Computed values

When C on Si's site next to C on Si's site in 3C-SiC [F-43m] (in its lowest form at each charge) is calculated with HSE06 hybrid DFT (remark: not checked against measurements), the change in defect formation energy at +1.5% volumetric strain under hydrostatic deformation, charge state +1, Fermi level at the VBM is 336 meV, the formation energy relative to the unstrained crystal at +2% biaxial strain in the (001) plane, most stable orientation, defect charge +1, Fermi energy at the valence band edge is 634 meV, the formation enthalpy change of the defect in charge state +1 with uniaxial loading along [110] to -1% strain, preferred orientation, Fermi energy at the valence-band edge is -155 meV and the formation enthalpy change of the defect in charge state +1 with uniaxial loading along [110] to +1% strain, preferred orientation, Fermi energy at the valence-band edge is 103 meV.